Simulation summary

formula  system  theory  result
antipolar orthorhombic (Pbca) Hf0.5Zr0.5O2 with Sr on 3.12% of the cation sites and compensating vacancies on 1.56% of the O sites  clamped to the polar phase's (001) plane at +2% biaxial strain, in its own lowest orientation, one quasi-random Zr16Hf15SrO63 cell  r²SCAN+rVV10  mean Sr charge state from Bader partitioning, positive for electron loss 1.61 e; mean Hf charge state from Bader partitioning, positive for electron loss 2.73 e; mean Zr charge state from Bader partitioning, positive for electron loss 2.68 e; mean O charge state from Bader partitioning, positive for electron loss -1.36 e
polar o-ZrO2 with 6.25% of the cations replaced by Sr and 3.12% of the O sites left vacant as compensation  clamped to the polar phase's (111) plane at 0% biaxial strain, in its own lowest orientation, one quasi-random Zr30Sr2O62 cell  r²SCAN+rVV10  mean Sr charge state from Bader partitioning, positive for electron loss 1.60 e; mean Zr charge state from Bader partitioning, positive for electron loss 2.68 e; mean O charge state from Bader partitioning, positive for electron loss -1.35 e